Calculations on C₂H₆N₄NaO₄P in C2/c, No. 15 with DFT-r2SCAN yield a r2SCAN gap without the coupling of 5.42 eV. Calculations on C₇H₇ClN₄ in P2₁/c, No. 14 with DFT-r2SCAN yield a r2SCAN gap without the coupling of 4.22 eV. With DFT-r2SCAN, we obtain for AgAs₁₅ in P1̄, No. 2 a r2SCAN gap without the coupling of 0.69 eV. Calculations on Fr₂Pd₃Te₄ in Fmmm, No. 69 with DFT-r2SCAN yield a r2SCAN gap without the coupling of 0.82 eV. With DFT-r2SCAN, we obtain for Sr₂Al₂O₅ in Ima2, No. 46 a r2SCAN gap without the coupling of 3.57 eV. Calculations on KGaBiH in P3m1, No. 156 with DFT-r2SCAN yield a r2SCAN gap without the coupling of 0.23 eV. With DFT-r2SCAN, we obtain for Na3La5Cl18 in P-6 a r2SCAN gap without the coupling of 4.34 eV. Calculations on ScGaO₃ in P6₃/mmc, No. 194 with DFT-r2SCAN yield a r2SCAN gap without the coupling of 3.55 eV.